With mBEEF, we obtain for Hg2SeTe (Pmn21, no. 31) an E_form of -0.2 eV/atom.
With N12, we obtain for CaMg5Se6 (C2/m) (remark: doubtful: it includes the strain energy of another functional's geometry) an E_form of -1.2 eV/atom.
With HSE06, we obtain for As2O6Ra (P-31m, no. 162) an E_form of -1.8 eV/atom.
With HSE06, we obtain for Al3RhSc3Si2 (P-62m, no. 189) (remark: doubtful: it includes the strain energy of another functional's geometry) an E_form of -1.0 eV/atom.
Calculations on Cd2HgMg2Te6Zn (Cm, no. 8) with PBEsol yield an E_form of -0.5 eV/atom.
With HSE06, we obtain for AgHgLiS3SnTe (P1, no. 1) an E_form of -0.5 eV/atom.
Calculations on Mo2STe3 (C2/m, no. 12) with r2SCAN+rVV10 yield an E_form of -0.5 eV/atom.
Calculations on LiSrBi (Pnma) with PET-OMat-S (machine-learned potential) yield an E_form of -0.8 eV/atom.
Calculations on BiIn2IrO8 (Cmmm, no. 65) with HSE06 (remark: not the ground state) yield an E_form of -1.1 eV/atom.
Calculations on Sc6Bi2Se11S (Pm) with r²SCAN yield an E_form of -1.5 eV/atom.
With RPA@r2SCAN, we obtain for ferroelectric lithium tantalate (R3c, no. 161) (remark: doubtful: it includes the strain energy of another functional's geometry) an E_form of -2.9 eV/atom. When LiTaO3 (R3c) is measured, the formation enthalpy is -1419.2 kJ/mol (hexagonal, 298 K).
With optPBE-vdW, we obtain for SSe2Te2Zn5 (I-4m2, no. 119) (remark: doubtful: it includes the strain energy of another functional's geometry) an E_form of -0.6 eV/atom.
Calculations on InLuN5Sc2Y (C2, no. 5) with MACE-MPA-0 (machine-learned potential) yield an E_form of -1.5 eV/atom.
With PBEsol, we obtain for Na5HCl2F2 (C2/m) an E_form of -1.8 eV/atom.
With r2SCAN+D3(BJ), we obtain for La4H3FCl8 (Imm2) an E_form of -2.5 eV/atom.
With BLYP, we obtain for W2RuIr4Cu (P3m1) (remark: doubtful: it includes the strain energy of another functional's geometry) an E_form of 0.0 eV/atom.